Computed values

## orthorhombic Cd1 Mg1 Te2 (space group Amm2), (010) surface plane, terminated by a half layer of CdTe, with MgTe beneath
r2SCAN+rVV10 results
depth of empty surface states below the conduction band minimum: 0.11 eV
scalar surface stress ½ Tr f (positive if tensile): 0.1 N/m

## rhombohedral As6 Ca8 Sr1 (space group R-3), carbon dopant on an arsenic site, in the growth regime where the defect forms most readily
r2SCAN+rVV10 with HSE06 band edges results
defect formation energy at the valence band maximum (q = +1): 2.31 eV
defect formation energy at the valence band maximum (q = 0): 2.52 eV
defect formation energy at the valence band maximum (q = -1): 3.46 eV

## Na2HgO2 (space group I4/mmm), interstitial O, in the growth that favours it most
r2SCAN with HSE06 band edges results
defect formation energy at the valence band maximum (q = +1): 2.45 eV
defect formation energy at the valence band maximum (q = 0): 2.25 eV
defect formation energy at the valence band maximum (q = -1): 3.63 eV
defect formation energy at the valence band maximum (q = -2): 5.93 eV

## α-quartz SiO$_2$, nitrogen dopant on an oxygen site
r2SCAN with HSE06 band edges results
unpaired-electron count n$_{unp}$ at a net charge of +1: 2
unpaired-electron count n$_{unp}$ at a net charge of 0: 1
unpaired-electron count n$_{unp}$ at a net charge of -1: 0.00

## orthorhombic Al1 Ga1 Se3 (space group Cmc2$_1$)
r2SCAN+rVV10 results
exfoliation energy: 17.2 meV/Å^2
layer exfoliation energy (ΔE$_{exf}$): 40 meV atom⁻¹
monolayer ionization energy: 6.44 eV
monolayer electron affinity χ: 3.95 eV

## rhombohedral O6 Pb2 Ti1 Zr1 (space group R3m), arsenic dopant on an oxygen site, 9b position, fractional coordinates 0.18, 0.82, 0.8, optimal growth conditions for forming the defect
r2SCAN with HSE06 band edges results
remark: further charges may be stable
defect formation energy at the valence band maximum (q = +3): -1.83 eV
defect formation energy at the valence band maximum (q = +1): 2.77 eV
defect formation energy at the valence band maximum (q = 0): 4.99 eV
defect formation energy at the valence band maximum (q = -1): 6.74 eV

## AlAs (space group F-43m), C migration by the interstitial mechanism, zinc-blende, charge 0, unpaired electrons: 2
r2SCAN results
remark: The search reached its limit of time before it had tried every likely hop, so a lower path is likelier than usual; If the spin changes on the way, to 0 unpaired electrons, the barrier in r2SCAN could be as low as 0.93 eV; If the spin changes on the way, to 0 unpaired electrons, the barrier in HSE06 could be as low as 0.80 eV
3D migration barrier: 1.47 eV

## KV(HPO3)2 (space group Cmc21), neutral O vacancy, site 8b at 0.24 0.25 0.7, O-rich
r2SCAN+U results
formation energy: 5.01 eV

## tetragonal Ca1 Mg3 N4 Si1 (space group I4$_1$/a), hydrogen at an interstitial site, in the growth regime where the defect forms most readily
r2SCAN with HSE06 band edges results
energy of defect formation with the Fermi level at the gap centre: 0.96 eV

## chalcopyrite MgSiP$_2$, phosphorus on the silicon site
HSE06 results
remark: further charges may be stable
charge-state transition level (+/0) referenced to the VBM: 1.95 eV
charge-state transition level (+/0) under the CBM: 0.05 eV

## ZB GaAs, carbon dopant on an arsenic site complexed with a silicon dopant on an arsenic site
r2SCAN results
minimum energy found with respect to the nearest pair for charge -2 and defect–defect distance 5.67 Å: -0.06 eV

## monoclinic P2 Se6 Sn2 (space group P2$_1$/c), bromine dopant on a selenium site, Wyck. 4e, frac. coords 0.1 0.19 0.94, defect's lowest-energy growth limit
r2SCAN+rVV10 with HSE06 band edges results
defect formation energy at the valence band maximum (q = +1): 0.18 eV
defect formation energy at the valence band maximum (q = 0): 1.47 eV
defect formation energy at the valence band maximum (q = -1): 2.12 eV

## tetragonal Ag1 Cu2 Se4 Ta1 (space group P-42m)
r2SCAN+rVV10 with HSE06 band edges results
remark: only lower bounds
p-type pinning level above the valence band edge: -0.07 eV
n-type pinning energy below the conduction band minimum: 0.92 eV

## monoclinic Ni1 O6 Sr2 U1 (space group P2$_1$/c), (10-1) surface plane, terminated by a half layer of O, with a half layer of O and O beneath
r2SCAN+U results
surface energy γ: 1.06 J/m²

## AgAlTeS (space group I-42d), random alloy
r2SCAN+rVV10 results
E$_{form}$: -0.61 eV/atom

## orthorhombic BaF$_2$, (001) surface plane, F-terminated, with Ba beneath, from the bulk band edges
r2SCAN results
VBM depth below vacuum: 6.97 eV

## tetragonal H4 Pd1 Rb2 (space group P4$_2$/mnm), (100) surface plane, H-terminated, with Rb$_2$PdH$_2$ beneath, from the bulk band edges
HSE06 results
VBM depth below vacuum: 5.55 eV

## triclinic H1 K2 S4 Sb1 Zn1 (space group P-1), bromine dopant on a sulfur site, 2i position, fractional coordinates 0.01, 0.8, 0.29
r2SCAN with HSE06 band edges results
unpaired-electron count n$_{unp}$ at a net charge of +1: 0.00
unpaired-electron count n$_{unp}$ at a net charge of 0: 1
unpaired-electron count n$_{unp}$ at a net charge of -1: 0.00

## La2MgZn4Ga3 (space group P-4m2), (112) surface, ending in ZnGa over La2MgZn2Ga
r2SCAN results
scalar surface stress ½ Tr f (positive if tensile): 1.0 N/m

## rhombohedral Ba3 O6 Pt1 Zn1 (space group R-3c), lithium dopant on a zinc site
HSE06 results
charge-state transition level (0/−) referenced to the VBM: 0.58 eV
charge-state transition level (0/−) under the CBM: 3.73 eV

## Ba2MgSi2O7 (space group C2/c), (001) surface, ending in O over Ba and SiO
r2SCAN results
occupied surface-state energy relative to the VBM: 0.92 eV
depth of empty surface states below the conduction band minimum: 0.51 eV
scalar surface stress ½ Tr f (positive if tensile): 0.7 N/m

## Ca3La2Si4 (space group P21/c), (010) surface, ending in CaLa over Si, from the bulk band edges
r2SCAN results
VBM depth below vacuum: 2.49 eV

## Tl2SiS3 (space group P-1), F on S's site, site 2i at 0.3 0.75 0.6
r2SCAN+rVV10 with HSE06 band edges results
charge-state transition level (+/−) referenced to the VBM: 2.15 eV
charge-state transition level (+/−) under the CBM: 0.49 eV

## monoclinic Ca3 Hf4 O12 Sr1 (space group Pm), lithium dopant on a strontium site
r2SCAN with HSE06 band edges results
remark: further charges may be stable
ZPL energy for electron capture by the 0 charge state: 5.16 eV
relaxation energy for electron capture in charge state 0: 1.22 eV
average vibrational quantum for electron capture by a centre of charge 0: 47 meV
lower bound on the Huang–Rhys factor S for electron capture in charge state 0: 25.8
classical activation energy for non-radiative electron capture by a centre of charge 0: 3.18 eV
peak emission energy E$_{em}$ for electron capture at charge 0 (if radiative): 3.94 eV